Calculated properties

Q: What does WC give for Cd2PdRb2Cl8 in No. 12?
A: The E_form is -1.34 eV per atom.

Q: What does r2SCAN+D3(BJ) give for NbTaO2Br4I2 in No. 8?
A: The E_form is -1.65 eV per atom.

Q: What does HSE06 give for AlTaC2 in No. 123?
A: The E_form is -0.19 eV per atom.

Q: What does optB88-vdW give for PdFrH in No. 63?
A: The E_form is -0.25 eV per atom.

Q: What does SevenNet-0 (machine-learned potential) give for Sc2MgCSb in No. 123?
A: The E_form is -0.69 eV per atom.

Task: estimate the LDA result for PdTeSe4 in C2/m (remark: doubtful: it includes the strain energy of another functional's geometry).
Answer: E_form -0.06 eV per atom

Q: What does PBEsol give for BiTaK2O6 in No. 225?
A: The E_form is -1.94 eV per atom.

Q: What does PBEsol+D3 give for CaLi4N2 in No. 141?
A: The E_form is -0.77 eV per atom.

Q: What does LDA give for Sn2ZrS6 in No. 148 (remark: doubtful: it includes the strain energy of another functional's geometry)?
A: The E_form is -0.82 eV per atom.

Q: What does PBEsol give for IrLaYSr2 in No. 123?
A: The E_form is 0.04 eV per atom.

Q: What does r2SCAN give for CdMn2Si in No. 123 (remark: doubtful)?
A: The E_form is -0.03 eV per atom.

Task: estimate the r2SCAN result for Hf2MoAg in Fm-3m.
Answer: E_form -0.03 eV per atom

Task: estimate the SCAN+rVV10 result for CdSrBaB2O6 in No. 8.
Answer: E_form -2.79 eV per atom

Task: estimate the HSE06 result for Zn4Ag2Rh in No. 139 (remark: doubtful: it includes the strain energy of another functional's geometry).
Answer: E_form -0.20 eV per atom

Task: estimate the r2SCAN+SOC result for NbTiCSi in No. 25 (remark: doubtful: it includes the strain energy of another functional's geometry).
Answer: E_form -0.34 eV per atom

Task: estimate the HSE06 result for Nb4Ta2C3 in No. 164.
Answer: E_form -0.71 eV per atom